Calculated properties

gaseous Ti(iPr)Cl3 (name: trichloro(isopropyl)titanium) was studied in binary-encounter-Bethe (BEB) theory on G0W0 levels//ωB97X-D3(BJ) (remark: not checked against measurements), where its peak total electron-impact ionization cross section equals 22.4 Å² and its electron energy at the peak of the ionization cross section equals 72 eV.
gaseous PbMe2 (name: dimethyllead) was studied in binary-encounter-Bethe (BEB) theory on G0W0 levels//ωB97X-D3(BJ) (remark: this method missed its lab check; too low, as an outer core shell is left out), where its peak total electron-impact ionization cross section equals 11.8 Å².
gaseous Pt(MeCp)Me3 (name: trimethyl(methylcyclopentadienyl)platinum) was studied in binary-encounter-Bethe (BEB) theory on G0W0 levels//ωB97X-D3(BJ) (remark: not checked against measurements), where its peak total electron-impact ionization cross section equals 33.1 Å² and its electron energy at the peak of the ionization cross section equals 70 eV.
gaseous NS (name: nitrogen monosulfide) was studied in binary-encounter-Bethe (BEB) theory on G0W0 levels//ωB97X-D3(BJ) (remark: this method missed its lab check), where its peak total electron-impact ionization cross section equals 5.01 Å².
gaseous SbMe (name: methylantimony) was studied in binary-encounter-Bethe (BEB) theory on Hartree-Fock orbitals with an ωB97M-V threshold (remark: this method missed its lab check), where its peak total electron-impact ionization cross section equals 8.45 Å².
Within binary-encounter-Bethe (BEB) theory on G0W0 levels//ωB97X-D3(BJ), gaseous InMe(hfac) (name: (hexafluoroacetylacetonato)(methyl)indium) (remark: this method missed its lab check) is found to have a peak total electron-impact ionization cross section of 25.4 Å².
Within binary-encounter-Bethe (BEB) theory on Hartree-Fock orbitals with an ωB97M-V threshold, gaseous GaHBr (name: bromohydridogallium) (remark: this method missed its lab check) is found to have a peak total electron-impact ionization cross section of 7.75 Å².
Within binary-encounter-Bethe (BEB) theory on G0W0 levels//ωB97X-D3(BJ), gaseous TiF4 (name: titanium tetrafluoride) (remark: not checked against measurements) is found to have a peak total electron-impact ionization cross section of 7.68 Å² and an electron energy at the peak of the ionization cross section of 119 eV.
gaseous SiH2(NCO) (name: dihydrido(isocyanato)silicon) was studied in binary-encounter-Bethe (BEB) theory on Hartree-Fock orbitals with an ωB97M-V threshold (remark: this method missed its lab check), where its peak total electron-impact ionization cross section equals 7.76 Å².
Within binary-encounter-Bethe (BEB) theory on G0W0 levels//ωB97X-D3(BJ), gaseous WO2(OMe) (name: methoxodioxotungsten) (remark: not checked against measurements) is found to have a peak total electron-impact ionization cross section of 12.4 Å² and an electron energy at the peak of the ionization cross section of 86 eV.
Within binary-encounter-Bethe (BEB) theory on G0W0 levels//ωB97X-D3(BJ), gaseous SnH2(OH2) (name: aquadihydridotin) (remark: this method missed its lab check) is found to have a peak total electron-impact ionization cross section of 8.32 Å².
gaseous Bi(vinyl) (name: vinylbismuth) was studied in binary-encounter-Bethe (BEB) theory on Hartree-Fock orbitals with an ωB97M-V threshold (remark: this method missed its lab check), where its peak total electron-impact ionization cross section equals 10.2 Å².